DFT results

HfRhSi (Pnma), (1 0 0) surface plane, film 12.9 angstroms in thickness | LDA (remark: doubtful: it includes the strain energy of another functional's geometry) | surface energy σ: 2.83 J/m^2
TiIrZnGa (F-43m), (1 1 0) surface plane, film 10.8 angstroms in thickness | r²SCAN+SOC (remark: doubtful: it includes the strain energy of another functional's geometry) | surface energy σ: 1.62 J/m^2
Sc5As4S (I4/m), (1 0 0) surface plane, film 8.5 angstroms in thickness | r²SCAN+SOC (remark: doubtful: it includes the strain energy of another functional's geometry) | surface energy σ: 1.03 J/m^2
Cd4HgS4Se (Imm2), (010) surface, 6.3 Å film | r²SCAN+SOC (remark: doubtful: it includes the strain energy of another functional's geometry) | surface energy σ: 0.43 J/m^2
V2CoPd (P4/mmm), (1 1 0) surface plane, film 3.7 angstroms in thickness | PBEsol | surface energy σ: 2.67 J/m^2
Ni2PtF8 (C2/m), (1 0 0) surface plane, film 9.2 angstroms in thickness | HSE06 (remark: not the ground state) | surface energy σ: 0.48 J/m^2
AlSiP3 (Pnma), (0 0 1) surface plane, film 12.1 angstroms in thickness | WC (remark: doubtful: it includes the strain energy of another functional's geometry) | surface energy σ: 0.83 J/m^2
CoAuIn3 (P3m1), (11-20) surface plane, film 9.0 angstroms in thickness | HISS (remark: doubtful: it includes the strain energy of another functional's geometry) | surface energy σ: 0.99 J/m^2
Na3GaI4 (I4/mmm), (1 0 0) surface plane, film 12.8 angstroms in thickness | MACE-MPA-0 (machine-learned potential) | surface energy σ: 0.08 J/m^2
InAlPSb (R3m), (11-20) surface plane, film 8.4 angstroms in thickness | HSEsol+SOC (remark: doubtful: it includes the strain energy of another functional's geometry) | surface energy σ: 0.42 J/m^2
Y3C2 (P-3m1), (11-20) surface plane, film 7.2 angstroms in thickness | PBEsol | surface energy σ: 1.48 J/m^2
BaPdIn (P2_13), (1 1 0) surface plane, film 10.1 angstroms in thickness | r²SCAN+SOC | surface energy σ: 0.62 J/m^2
Ti2Rh (I4/mmm), (001) surface, 14.5 Å film | HSEsol (remark: doubtful: it includes the strain energy of another functional's geometry) | surface energy σ: 3.25 J/m^2
LaSbO4 (C2/c), (0 0 1) surface plane, film 4.1 angstroms in thickness | HSE06 | surface energy σ: 0.73 J/m^2
BaAg3Sn (I4mm), (100) surface, 5.0 Å film | HSE06 (remark: doubtful: it includes the strain energy of another functional's geometry) | surface energy σ: 0.63 J/m^2
PtPd6Au2 (C2/m), (100) surface, 4.2 Å film | PBEsol | surface energy σ: 1.83 J/m^2
FeCu2Al4 (R-3m), (0001) surface, 19.7 Å film | SevenNet-0 (machine-learned potential) | surface energy σ: 0.99 J/m^2
BaYPt2P2 (P-3m1), (11-20) surface plane, film 6.2 angstroms in thickness | WC (remark: doubtful: it includes the strain energy of another functional's geometry) | surface energy σ: 1.33 J/m^2
FePd3 (R-3m), (11-20) surface plane, film 6.8 angstroms in thickness | EAM (force field) | surface energy σ: 1.79 J/m^2
HfPd4In3 (I4/mmm), (1 0 0) surface plane, film 11.6 angstroms in thickness | PBEsol | surface energy σ: 1.19 J/m^2
In4AlN3P2 (R3m), (11-20) surface plane, film 3.7 angstroms in thickness | r²SCAN+rVV10 | surface energy σ: 0.55 J/m^2
TaH2 (Fm-3m), (1 1 1) surface plane, film 20.8 angstroms in thickness | MACE-MPA-0 (machine-learned potential) | surface energy σ: 1.05 J/m^2
SrRh2As2 (P2_1/c), (0 0 1) surface plane, film 4.2 angstroms in thickness | PBEsol | surface energy σ: 1.06 J/m^2
Mg3BN3 (P4/mmm), (1 1 0) surface plane, film 6.5 angstroms in thickness | PBEsol | surface energy σ: 0.80 J/m^2